First-principles data

the second transition state in the aqueous cleavage of the Si-C bond of Si(OH)F2-CH2SiH3 (a cluster model of SiC or SiCO) by two HF, 3 further explicit waters, etchant at 1 mol/L, its parts already together, associative path; at this point: Si-F forms and H transfer | ωB97M-V/SMD//B3LYP-D4 | WBI(Si–C_leaving): 0.71 | charge of the central Si in Knizia's intrinsic atomic orbital scheme: 1.90 e | net atomic charge of the leaving C from IAO population analysis: -1.13 e | Wiberg bond index of the forming Si–F bond: 0.25
the first transition state in the aqueous cleavage of the Si-C bond of Si(OH)2F-CH2SiH3 (a cluster model of SiC or SiCO) by two HF, 3 further explicit waters, etchant at 1 mol/L, its parts already together, associative path; at this point: Si-F forms | ωB97M-V/SMD//B3LYP-D4 | WBI(Si–C_leaving): 0.78 | charge of the central Si in Knizia's intrinsic atomic orbital scheme: 1.88 e | net atomic charge of the leaving C from IAO population analysis: -1.13 e | Wiberg bond index of the forming Si–F bond: 0.17